Calculated properties

monoclinic zirconium oxide (space group P21/c, No. 14), F_{O}-Y_{Zr} complex, charge -1, spin 1/2, on the O site with 3 Zr at a mean 2.09 Å, about C1 symmetry, nucleus: Zr with 7 O at 2.08 to 2.26 Å, 3.24 Å from the atom with the most spin by r²SCAN on HSE06 geometries (remark: hardly checked against measurements for such a metal; the orbital term is left out, and may be large; the isotropic part lacks core polarization; in a test radical the isotropic part was over 25% off the all-electron value) → b(⁹¹Zr) (axial hf coupling, A∥ = a + 2b) -5.99 MHz
ordered Hf0.5Zr0.5O2 (space group Pc, No. 7), Si_{Hf}-Si_{Hf} complex, polar orthorhombic phase, Hf and Zr in alternate (001) planes, charge +1, spin 1/2, about C1 symmetry, nucleus: Zr with 7 O at 2.04 to 2.33 Å, 2.33 Å from the atom with the most spin by PBEsol on HSE06 geometries (remark: a lower, rearranged state exists; the isotropic part lacks core polarization) → b(⁹¹Zr) (axial hf coupling, A∥ = a + 2b) 0.32 MHz
wurtzite aluminium nitride (space group P63mc, No. 186), Ge_{Al}-Zr_{Al} complex, charge -1, spin 1/2, about Cs symmetry, nucleus: Zr with 4 N at 2.01 to 2.28 Å and 1 Ge at 2.60 Å, part of the defect and with the most spin by r²SCAN on HSE06 geometries (remark: hardly checked against measurements for such a metal; the orbital term is left out, and may be large; the isotropic part lacks core polarization; in a test radical the isotropic part was over 25% off the all-electron value) → b(⁹¹Zr) (axial hf coupling, A∥ = a + 2b) 12.2 MHz